Simulation summary

According to optB88-vdW//rev-vdW-DF2, splitting of W(CH3)3* into co-products W(CH3)2* and CH3* on the (110) face of tungsten (remark: this method puts whole depositions too far uphill) has a reaction energy for separately adsorbed reactants and products of -0.83 eV. According to r2SCAN on r2SCAN+rVV10 geometries, the reaction Si-C + H2S → Si-SH + H-C of one molecule with one Si-C bond in hydrogenated a-SiCN containing 39 atom % H (Si36N22C28H54 supercell) (single site chosen for a low-energy transition state: bond length 1.92 Å, Si under attack with 2 N and 2 C neighbors, departing C with 1 H and 3 Si neighbors and angles to the bond of 93°, 102° and 146°) (remark: the same calculation in r2SCAN+rVV10 missed its lab check on reaction energies; the glass is a bond-switching model) has a reaction energy relative to the gas-phase molecule and the pristine glass (negative = exothermic) of -0.29 eV. At the PBEsol level, Cu at the Ru(0001)/N-terminated WC-type TaN(0001) coincidence interface (solute coverage 1 atom per 1.01 nm², 16:13 coincidence cell, 13.9° rotation, TaN strained 2.2% and 2.2%) (remark: the same calculation in r2SCAN missed its lab check; an idealized interface, with no sites tried inside the TaN; the fracture surfaces are metastable) shows an effect of solute on work of separation, per solute atom, Rice-Wang (positive = cohesion-enhancing, negative = embrittling), TaN-side fracture surface carrying the solute of 0.33 eV. According to PBE0-D3(BJ)/SMD//B3LYP-D4 with no outer waters, the aqueous conversion of [NbO(O2)(OH)3(H2O)]²⁻ (distorted pentagonal bipyramidal, singlet, ligand bound by 2 O) to [Nb(O2)(OH)5]²⁻ (pentagonal bipyramidal, singlet, ligand bound by 2 O) (balanced by liquid water; ligand, in any protonation state: peroxide) (remark: not checked against measurements) has a standard ΔG at 25 °C of 4.1 kJ mol⁻¹. At the scalar-relativistic r2SCAN level, the isolated neutral P–Lu diatomic system (spin treatment: unrestricted, state: lowest found) shows a number of unpaired electrons (nα − nβ) at r = 1.2 Å of 2, a number of unpaired electrons (nα − nβ) at r = 1.3 Å of 0.00, a number of unpaired electrons (nα − nβ) at r = 1.8 Å of 0.00, a number of unpaired electrons (nα − nβ) at r = 2 Å of 0.00 and a number of unpaired electrons (nα − nβ) at r = 2.2 Å of 0.00. At the CCSD(T)//ωB97X-D3(BJ) level, the gas-phase dissociative electron attachment e⁻ + ZnEt(NCO) → Zn(NCO) + C2H5⁻ (remark: not checked against measurements) shows a 0 K thermochemical limit for the reaction of 3.42 eV. At the r2SCAN level, a freestanding 1.9-nm-thick (110)-oriented thin film of RuAl (ruthenium aluminide) (Pm-3m) (slab of 9 atomic layers, ordered F adlayer (7.9 atoms/nm²) on the top surface, 300 K, transport along [1-10]) (remark: not checked against measurements) shows a G_ball/W of 20.6 G₀/nm, a ballistic conductance per unit area of 0.843 ×10¹⁵ S/m², a (G_bal/A)/(G_bal/A)_bulk of 0.619 and a (σ/τ)/(σ/τ)_bulk at equal constant τ of 0.455. At the rev-vdW-DF2 level, the reaction Ti(N(CH3)2)3(Cp)* → Ti(N(CH3)2)3* + (Cp)* on Al-terminated γ-TiAl(110) (remark: this method missed its lab check; no saddle, and the path may rise further) shows a forward barrier on the proposed reaction coordinate, measured from the adsorbed reactant of 0.65 eV and a top of the proposed energy profile, with the gas-phase reactant as the zero of energy of -0.40 eV. According to LAK on r2SCAN geometries, an O atom (bonded to 2 In and 2 Ga; 3.16 Å from the defect) at an O vacancy (charge +2; the missing O was bonded to 2 In and 2 Ga; nearest metals Ga at 2.2 Å, In at 2.3 Å, In at 2.5 Å, Ga at 2.8 Å and Zn at 3.3 Å) in In-Ga-Zn oxide (amorphous, 4:1:1 metal atomic ratio) (remark: such values missed their lab check; a learned potential made the glass; includes a lasting rearrangement of the glass) has a C_Q (e²qQ/h) of ¹⁷O of -1.80 MHz. According to PBE0-D3(BJ) on r2SCAN+rVV10 geometries, the reaction Si-O + H2O → Si-OH + H-O of one molecule with one Si-O bond in Zn2SiO4 (amorphous) (one representative site: d(Si–O) = 1.66 Å, attacked Si neighbors 4 O, leaving O neighbors 2 Si + 1 Zn, ∠Si–O–X = 120°, 121° from this bond) (remark: the same calculation in r2SCAN+rVV10 missed its lab check on reaction energies; a learned potential made the glass; other bonds change too; the search is unsure in glasses with a metal; includes a lasting rearrangement of the glass) has a reaction energy relative to the gas-phase molecule and the pristine glass (negative = exothermic) of 0.56 eV. According to B3LYP-D4/C-PCM, the third transition state in the aqueous cleavage of the Si-Si bond of SiH(SiH3)2-SiH3 (a cluster model of silicon) by water (helped by F⁻) (3 further explicit waters, etchant at 1 mol/L, associative path; at this point: 3 H transfers) has a Si–Si_LG distance (LG: leaving group) of 3.997 Å and a modulus of the imaginary frequency ωi of 969 cm^-1. At the DD-PBE0 on HSE06 geometries level, the complex formed by an oxygen vacancy and an oxygen vacancy in HfSiO4 (hafnium silicate) (I41/amd) (charge +1, spin 1/2, about C2v symmetry, nucleus: Hf with 7 O at 2.03 to 2.25 Å, 3.67 Å from the atom with the most spin, mean of 2 alike) shows an atomic spin population (Voronoi partitioning) of 0.099 electrons. At the PBEsol (partly with r2SCAN force constants) + T-matrix and Boltzmann transport level, phosphorus-site nitrogen in GaP (gallium phosphide) (1e20 neutral defects per cm³ at 300 K, in the relaxation time approximation) (remark: the same calculation in r2SCAN missed its lab check) shows a 50% accumulation frequency of the lattice thermal conductivity of 1.8 THz and a phonon MFP Λ at κ_cum/κL = 50% of 700 nm. At the r2SCAN with semicore states level, a Zn atom (bonded to 4 O at 1.93 to 2.13 Å) (the higher in coupling of 2 such) in amorphous InGaZnO4 (cooled at 3 K/ps) (defect-free, quenched sample 2) (remark: such values missed their lab check; a learned potential made the glass) shows a ⁶⁷Zn quadrupole coupling constant (C_Q) of 25.3 MHz. At the transition-state theory on PBE0-D3(BJ) level, the gas-phase reaction WO2F2 + SiH4 → WO2HF + SiH3F (remark: not checked against measurements) shows a decadic logarithm of the rate per molecule (s⁻¹) at T = 200 °C with 100 Pa of the co-reactant of -4.2, a decadic logarithm of the rate per molecule (s⁻¹) at T = 300 °C with 100 Pa of the co-reactant of -3.0 and a decadic logarithm of the rate per molecule (s⁻¹) at T = 400 °C with 100 Pa of the co-reactant of -2.1. At the a collision-limit estimate on CCSD(T)//PBE0-D3(BJ) level, the gas-phase reaction Fe(allyl)2 → Fe(allyl) + allyl (remark: not checked against measurements; a ground state's spin is unsure; a large T1 diagnostic; the program warned about an electronic state) shows a log10 of an upper bound on the high-pressure rate constant in s⁻¹ at 200 °C of -19.9, a log10 of an upper bound on the high-pressure rate constant in s⁻¹ at 300 °C of -12.9 and a log10 of an upper bound on the high-pressure rate constant in s⁻¹ at 400 °C of -8.1. According to HSE06 on r2SCAN+rVV10 geometries, polar Pca2₁ HfO2 with cation-site fractions of 3.12% In and 3.12% Ta (all stresses relaxed to zero, one SQS model Hf30InTaO64, homogeneous (not domain-wall) switching with polar and spacer layers swapped) has a computed band gap (at the transition state) of 5.85 eV. According to ωB97M-V//ωB97X-D3(BJ), gaseous TeF6 (name: tellurium hexafluoride) has an energy of the optimised cation relative to the vertically ionised molecule of -1.14 eV and an anion relaxation energy (E_relaxed − E_neutral geometry) of -1.36 eV. At the optB88-vdW//rev-vdW-DF2 level, the reaction HCN* → CH* + N* on Al-terminated Al3Ta(110) (remark: not checked against measurements) shows a reaction energy for separately adsorbed reactants and products of -0.59 eV. According to r2SCAN, interstitial H near the interface of SiO2 with the ±c faces of 4H-SiC (1.2 Å into the amorphous SiO2 from interface 1, the Si face, (0001), of 4H-SiC against SiO2, bonded to 1 C at charge +2, bonded to 1 Si at charge -1) (remark: one site in one model; the same calculation in HSE06 missed its lab check) has a +1/0 trap level above the valence band edge of 4H-SiC of 1.19 eV. According to HSE06, a titanium interstitial in alpha-quartz germanium dioxide (μi = μi(pure element) for every species) (remark: a lower state may be missing; a hybrid suits this metal reservoir poorly; not checked against measurements) has a formation energy (charge 0, Fermi level at VBM) of -0.99 eV. At the r2SCAN on r2SCAN+rVV10 geometries level, a C atom (bonded to 3 H and C) of intact adsorbed MeCHO on amorphous Si3N4 with 4.3 NH2 and 4.3 NH per nm² (coverage 0.86 per nm²) (remark: one small patch, and a learned potential made the glass; the surface is metastable, as it has a lower form; at best metastable, as a reacted form is lower) shows a ground-state Bader charge of C of -0.04 e, a QTAIM charge of C in the presence of the core hole, including the hole's charge of -1.11 e and a change in adsorbate Bader electron population from the ground state to the core-hole state (overestimates electron transfer) of 0.24. At the r2SCAN + Boltzmann transport with a constant mean free path level, GePtY (Pnma) (r2SCAN-relaxed structure, b < a < c) (remark: this method missed its lab check; a component's sign depends on the scattering that is assumed; so anisotropic that a polycrystal's value can lie far from the mean) shows an ordinary low-field Hall coefficient RH for B ∥ a at 295 K (negative for electrons) of 4.10 ×10⁻¹⁰ m³/C, a normal Hall coefficient at 295 K (low field along b, negative for n-type conduction) of -0.202 ×10⁻¹⁰ m³/C, an ordinary weak-field Hall coefficient at 295 K with the field along the c axis (negative for electron-like carriers) of 2.78 ×10⁻¹⁰ m³/C and a 295 K ordinary Hall coeff. (low field, avg. over directions, − for electrons, + for holes) of 2.23 ×10⁻¹⁰ m³/C. At the LC-ωPBE-D3(BJ)/SMD//B3LYP-D4 level, the reaction H2O2 + GeF2(GeH3)2 → H2O + GeF2(GeH3)(OGeH3) in aqueous solution (un-ionized molecules at 1 M in pure water, without explicit solvation) (remark: checked against only a few measurements) shows a Gibbs free energy change for the reaction at 25 °C of -375.0 kJ mol⁻¹.